Simulation summary

r²SCAN+rVV10 gives michenerite (BiPdTe) a minimum palladium–tellurium bond distance d_min of 2.75 Å and a minimum bismuth–palladium bond distance d_min of 2.78 Å.
r²SCAN predicts that AgZnPO4 (P21/c) has a minimum phosphorus–oxygen bond distance d_min of 1.53 Å, a minimum zinc–oxygen bond distance d_min of 1.94 Å and a minimum silver–oxygen bond distance d_min of 2.29 Å.
r²SCAN+U+rVV10 predicts that triclinic F5Se2V (P-1) has a minimum vanadium–fluorine bond distance d_min of 1.75 Å and a dNN(Se–Se) of 2.40 Å.
r²SCAN gives monoclinic Ba2N15Rb (P2/c) a dNN(N–N) of 1.17 Å, a minimum barium–nitrogen bond distance d_min of 2.85 Å and a minimum rubidium–nitrogen bond distance d_min of 3.05 Å.
r²SCAN gives tetragonal NaS2 (I-42d) a dNN(S–S) of 2.06 Å and a minimum sodium–sulfur bond distance d_min of 2.83 Å.
r²SCAN predicts that rhombohedral As3NaZn4 (R-3m) has a minimum zinc–arsenic bond distance d_min of 2.44 Å and a minimum sodium–arsenic bond distance d_min of 3.09 Å.
r²SCAN gives SmRhZn (Pnma) a minimum rhodium–zinc bond distance d_min of 2.62 Å and a minimum samarium–rhodium bond distance d_min of 2.93 Å.
r²SCAN gives hexagonal AlCa6N5 (P63/mcm) a minimum aluminum–nitrogen bond distance d_min of 1.81 Å and a minimum calcium–nitrogen bond distance d_min of 2.41 Å.